At the r2SCAN+rVV10 level, the Pb_Mg defect in ordered Mg0.5Zn0.5Se (P-4m2) (ordered alloy) shows a QTAIM charge of the Pb atom with the defect in the +2 charge state of 1.02 e, a QTAIM charge of the Pb atom with the defect in the +1 charge state of 0.94 e and a QTAIM charge of the Pb atom with the defect in the 0 charge state of 0.89 e.
According to r2SCAN, an O atom (bonded to 2 In and 2 Ga; to 1 In and 2 Ga without the defect; 2.37 Å from the defect) at interstitial H (charge -1; as H on metal; nearest metals Ga at 1.7 Å, Ga at 1.9 Å, Ga at 2.8 Å, Ga at 2.9 Å and In at 3.3 Å) in amorphous In-Ga-Zn oxide (In:Ga:Zn = 3:2:1) (remark: such values missed their lab check; a learned potential made the glass; usually not the lowest form at this charge) has a ¹⁷O NMR quadrupolar coupling parameter C_Q of -2.75 MHz and an electric field gradient asymmetry parameter of 0.33.
At the r2SCAN+rVV10 level, Te on Sb's site in GaAlSb2 (P-4m2) (an ordered alloy) shows a QTAIM charge of the Te atom with the defect in the +1 charge state of -1.03 e.
At the PBEsol level, randomly distributed Nb_Mo substitutional defects in molybdenum (Im-3m) (6.0 for every 100 atomic sites of the perfect crystal) shows a minimum interatomic distance r_min for Nb-Nb pairs of 2.74 Å, a d_min(Nb–Mo) of 2.68 Å and a minimum interatomic distance r_min for Mo-Mo pairs of 2.66 Å.
At the PBEsol level, the band of the O-H stretch of weakly hydrogen-bonded OH bonded to Si (the lower in wavenumber of 2 such; one mode per cell) at the reacting site after the step O-SiMe3* + MoO2Cl2 → O-MoO2Cl* + SiMe3Cl (earlier: SiMe3(NMe2) binds at O-H and loses NMe2 as HNMe2) on hydroxylated (101) face of α-cristobalite SiO2 with 4.9 OH nm⁻² present as single silanols (A_cell = 1.6 nm²) (remark: not checked against measurements; the product may have lower forms) shows an infrared intensity I⊥ (per cell, field perpendicular to the surface plane) of 2.5 km/mol.
At the r2SCAN molecular dynamics level, the recoil ejection of SiF(NH2) from the surface of beta-Si3N4(0001) covered with 6.0 NH2 and 6.0 NH per square nanometre, then with 0.7 HF per square nanometre added (outward normal recoil of the entire SiF(NH2) group, E = 13.35 eV (2 Si-N bonds to the substrate, Si depth 1.57 Å from the topmost atom), 1.50 nm² lateral cell, 0 K, 1 trajectory, ejected fragment = kicked atoms + ligands carried along − any that split off) (remark: may be off, as the trajectory didn't conserve energy well) shows a surface-ward force on the departing fragment at 8.34 fs of 6.83 eV/Å, a surface-ward force on the departing fragment at 17.97 fs of 7.39 eV/Å, a surface-ward force on the departing fragment at 30.47 fs of 6.70 eV/Å, a surface-ward force on the departing fragment at 49.58 fs of 2.46 eV/Å, a surface-ward force on the departing fragment at 79.58 fs of 0.53 eV/Å and a surface-ward force on the departing fragment at 126.02 fs of 1.93 eV/Å.
At the ωB97M-V/SMD//B3LYP-D4 level, the breaking of the germanium–germanium bond in Ge(SiH3)2(OH)-GeH3 (a molecular model of SiGe) by the OH⁻ ion in water (3 additional explicit H₂O, etchant at 1 mol L⁻¹, associative reaction path) (remark: this method missed its lab check) shows a relative electronic energy of TS2 (Ge–Ge scission, separated reactants = 0) of -4.3 kJ/mol.
According to r2SCAN+rVV10, a surface Cu atom (bonded to H and 7 Cu; level with the adsorbate-free surface's top heavy atom; one of 2 alike) beside the adsorbed product of the step H2O → OH* + H* (H2O dissociates at a bond to H) on bare Cu(110) (coverage 0.93 per nm²) (remark: the product may have lower forms) has a d(Cu–H) of 1.64 Å, a shortest Cu–Cu bond length of 2.46 Å and a largest bond length d(Cu–Cu) of 2.54 Å.
According to HSE06 on r2SCAN geometries, an O atom (bonded to 2 In and 2 Zn; 3.79 Å from the defect) at an O vacancy with one H 2.4 Å away (charge -1; as H on metal; the missing O was bonded to 2 In, 1 Ga and 1 Zn; the metals nearest to the vacant site are In at 1.5 Å, In at 1.8 Å, Zn at 2.6 Å, Ga at 2.9 Å and Zn at 3.7 Å) in amorphous indium gallium zinc oxide with an atomic ratio of In:Ga:Zn = 5:1:3 (remark: such values missed their lab check; a learned potential made the glass; it may ionize in a larger cell; metals trap two of the electrons, and in HSE06 such forms are almost never as stable as charge +1) has a ¹⁷O NMR quadrupolar coupling parameter C_Q of -2.54 MHz.
According to optB88-vdW//rev-vdW-DF2, the elementary step HCOOH* → HCOO* + H* on the Ru(0001) surface precovered by 1.9 chd nm⁻² (1.59 nm² cell, chd: 1,3-cyclohexadiene) (remark: not checked against measurements) has a ΔEr (each adsorbed species calculated separately) of -1.06 eV.
According to r2SCAN+rVV10, Pd_3 cluster on the clean InP(110) surface (lowest-energy configuration found, surface reaction allowed) (remark: this method missed its lab check; it reacts with the surface, and a lower structure may well be missing) has a cluster binding energy per atom with respect to atoms in vacuum (> 0 if bound) of 4.13 eV.
According to harmonic transition-state theory on RPBE//rev-vdW-DF2, the reaction SiH4* → SiH3* + H* on Ni/Si-terminated NiSi(111) precovered with 2.6 PF3 per nm² (1.16 nm² cell) (remark: the reactant is unbound in this method, so this means little) has a log10 of the forward rate constant in s⁻¹ at 200 °C of 8.9, a log10 of the forward rate constant in s⁻¹ at 300 °C of 9.3 and a log10 of the forward rate constant in s⁻¹ at 400 °C of 9.7.
According to PBEsol, germanium(II) telluride (R3m) (polar rhombohedral structure, in biaxial tension in (0001), equal strains in the plane, free along its normal) (remark: past the first instability in r2SCAN) has an in-plane Cauchy stress (σ1 + σ2)/2 under 4% biaxial strain of 3.53 GPa, an in-plane Cauchy stress (σ1 + σ2)/2 under 6% biaxial strain of 4.91 GPa, an in-plane Cauchy stress (σ1 + σ2)/2 under 7% biaxial strain of 5.39 GPa, an in-plane Cauchy stress (σ1 + σ2)/2 under 7.5% biaxial strain of 5.41 GPa, an in-plane Cauchy stress (σ1 + σ2)/2 under 8% biaxial strain of 5.54 GPa and an in-plane Cauchy stress (σ1 + σ2)/2 under 10% biaxial strain of 5.98 GPa.
At the harmonic transition-state theory on RPBE//rev-vdW-DF2 level, N2O* → NO* + N* on EtCp-precovered Ir(111) (1.9 EtCp/nm²) (lateral cell area: 1.61 nm²) (remark: the layer rearranges into a lower form than its reference) shows a log10 of the reverse rate constant in s⁻¹ at 300 °C, per site at unit coverages of 0.2.
According to HSE06, Se on As's site next to interstitial H in zinc-blende GaAs (F-43m) (in its lowest form at each charge) (remark: the pair may not be bound) has a charge-state transition level (2+/0) referenced to the VBM of 0.34 eV, a pressure coefficient of the (+2/0) transition level relative to the valence band maximum of -35 meV/GPa and a d[EC − ε(+2/0)]/dP of 153 meV/GPa.
According to r2SCAN, a single Cl atom inserted into amorphous Ti35Al15N50 (average over simulation cells) (remark: not checked against measurements; the glass itself settled at a site, which makes this unsure; a cell of the glass isn't fully settled; a most stable site has a host atom moved to another place, and a lower one may have been missed; a site's energy may be too low, if the glass itself settled; a learned potential made the glass) has a zero-point shift in the most-stable-site solution energy relative to Cl2(g) of 0.03 eV.
At the optB88-vdW//rev-vdW-DF2 level, C2H5* on CH2CHCH2-precovered Rh(111), 3.0 CH2CHCH2 nm⁻² (lateral cell area: 1.01 nm²) (remark: the same calculation in rev-vdW-DF2 missed its lab check on clean surfaces) shows a ΔE_form (ref. CH4(g) and H2(g)) of 0.99 eV and a coverage-induced change in adsorption energy from the clean surface (positive if weaker) of 0.09 eV.
According to r2SCAN, the H_i–C_As center in cubic aluminium arsenide (q = -2) (remark: such values missed their lab check, which had only other elements; one k-point can split like atoms by about 0.3 eV) has an initial-state Al 2p core-level shift (CLS) in binding energy vs. pristine bulk, mean over 2 atoms 1.4 Å from the defect centre of -0.95 eV, an initial-state Al 2p core-level shift (CLS) in binding energy vs. pristine bulk, mean over 2 atoms 2.9 Å from the defect centre of -0.82 eV and an initial-state Al 2p core-level shift (CLS) in binding energy vs. pristine bulk, mean over 2 atoms 3.6 Å from the defect centre of -0.67 eV.
According to ωB97M-V//r2SCAN+rVV10, the reaction NH3 → NH2* + H* (dissociative adsorption) on clean β-Ga2O3(010) (lateral cell area of 1.37 nm²) (remark: r2SCAN+rVV10 missed its lab check on barriers) has an activation barrier relative to the adsorbed state of 0.69 eV, an ETS relative to separated reactants of -1.27 eV and a reverse barrier of 1.31 eV.
At the HISS level, Si on C's site next to a vacancy of C in 4H-SiC (P63mc) (on the quasi-cubic site of C and the quasi-cubic site of C, net spin 1 μB at charge -1 and 0 μB at charge -2) (remark: the same atoms are lower as another defect; it has rearranged away from the named sites; this method missed its lab check) shows a charge-state transition level (−/2−) referenced to the VBM of 3.07 eV and a charge-state transition level (−/2−) under the CBM of 0.61 eV.
At the HSE06 level, interstitial Mn inside the layer in free-standing monolayer 2H-MoTe2 (remark: the spin is unsure; such sites, shapes and spins missed their lab check) shows a total spin magnetisation (q = -1) of 4 Bohr magnetons.
According to r2SCAN, near-interface B_Si–H complex in SiO2/Si(001) model 3 (located in Si, interface 1 at a distance of 7.7 Å) (remark: one site in one model; shallow levels aren't counted) has a Fermi-level-independent charge state within the band gap of Si of 0.00 e.
According to CCSD(T)//ωB97X-D3(BJ), the gas-phase ligand exchange SiH2Br2 + BH3 → SiH3Br + BH2Br (remark: not checked against measurements; its basis overbinds saddles with such heavy atoms, so the barrier is probably too low) has a ΔH‡ (298 K, singlet path, vs. separated reactants) of 47.7 kJ/mol.
According to HSE06 on r2SCAN geometries, an In atom (bonded to 6 O at 2.17 to 2.42 Å) in amorphous In-Zn oxide (In:Zn = 2:1) (defect-free, quenched sample 7) (remark: such values missed their lab check, which had only other elements; a learned potential made the glass) has a ¹¹⁵In nuclear quadrupole coupling constant (C_Q) of -164 MHz.